Simulation summary

Compound & Symmetry & Functional & Result \\
\hline
CaNiRhP2 & I-4m2 & r2SCAN & avg. Bader vol. (Ca) 12.0 Å^3; avg. Bader vol. (Ni) 12.1 Å^3; avg. Bader vol. (Rh) 16.9 Å^3; avg. Bader vol. (P) 16.8 Å^3 \\
SrZnIn & P-6m2 & r2SCAN & avg. Bader vol. (Sr) 20.6 Å^3; avg. Bader vol. (Zn) 26.7 Å^3; avg. Bader vol. (In) 34.9 Å^3 \\
monoclinic Ag$_2$Ba$_6$N & P2$_1$/c & r2SCAN & avg. Bader vol. (Ba) 38.8 Å^3; avg. Bader vol. (Ag) 53.9 Å^3; avg. Bader vol. (N) 20.3 Å^3 \\
monoclinic UAg$_3$S$_4$ & P2/c & r2SCAN & avg. Bader vol. (Ag) 18.2 Å^3; avg. Bader vol. (U) 18.4 Å^3; avg. Bader vol. (S) 22.5 Å^3 \\
orthorhombic Pd$_5$Ti$_6$Sb & Cmmm & r2SCAN & avg. Bader vol. (Ti) 11.2 Å^3; avg. Bader vol. (Pd) 20.5 Å^3; avg. Bader vol. (Sb) 23.6 Å^3 \\
orthorhombic SnAuCoSe$_3$ & Cmcm & r2SCAN & avg. Bader vol. (Co) 11.2 Å^3; avg. Bader vol. (Au) 24.8 Å^3; avg. Bader vol. (Sn) 20.3 Å^3; avg. Bader vol. (Se) 24.7 Å^3 \\
triclinic C$_{14}$H$_{12}$INTe & P$\bar{1}$ & r²SCAN+rVV10 & avg. Bader vol. (C) 11.0 Å^3; avg. Bader vol. (H) 6.6 Å^3; avg. Bader vol. (N) 12.6 Å^3; avg. Bader vol. (Te) 33.9 Å^3; avg. Bader vol. (I) 52.3 Å^3 \\
C10H8O2 & P21 & r²SCAN+rVV10 & avg. Bader vol. (C) 9.8 Å^3; avg. Bader vol. (H) 6.4 Å^3; avg. Bader vol. (O) 15.5 Å^3 \\